Crystal, Case, Method, Remark, IR intensity per cell from the dynamic dipole normal to the surface [km/mol]
α-cristobalite SiO2(101) with 4.9 single silanols per nm², "band of the O-H stretch of hydrogen-bonded OH bonded to Si (the lower in wavenumber of 2 such; one mode per cell) at the reacting site after the step O-H* + SiMe3(OEt) → O-SiMe2(OEt)* + CH4, 1.6 nm² cell", r2SCAN+rVV10, not checked against measurements; the product may have lower forms, 180
(0001)-oriented β-Si₃N₄ with 6.0 OH and 6.0 NH surface species per nm², "band of the symmetric Hf-Cl stretch of Cl bonded to Hf (one mode per cell) at the reacting site after the step O-H* + HfCl4 → O-HfCl3* + HCl, A_cell = 1.5 nm²", r2SCAN+rVV10, "not checked against measurements; the product may have lower forms; less sure, as it couples to atoms that were held", 7.8